Simulation summary

Within harmonic transition-state theory on RPBE//rev-vdW-DF2, c-[C(CHCH2)CHCHCHCH]* + O* → c-[C(CHCH)CHCHCHCH]* + OH* on Ru(10-11) is found to have a log10 of the forward rate constant in s⁻¹ at 200 °C, per site at unit coverages of -1.1, a log10 of the forward rate constant in s⁻¹ at 300 °C, per site at unit coverages of 1.4, a log10 of the forward rate constant in s⁻¹ at 400 °C, per site at unit coverages of 3.1 and a log10 of the backward rate constant in site⁻¹ s⁻¹ at 300 °C and unit coverages of 4.3. Within harmonic transition-state theory on rev-vdW-DF2, CH3I* dissociation to CH3* + I* at the (110) surface of molybdenum (remark: this method missed its lab check on barriers) is found to have a 200 °C forward rate constant, log10(k/s⁻¹) of 10.7, a 300 °C forward rate constant, log10(k/s⁻¹) of 11.1, a 400 °C forward rate constant, log10(k/s⁻¹) of 11.4, a log10 of the backward rate constant in site⁻¹ s⁻¹ at 300 °C and unit coverages of -7.9 and a log10 γ at 300 °C, γ = reaction probability per gas-surface collision of 0.0.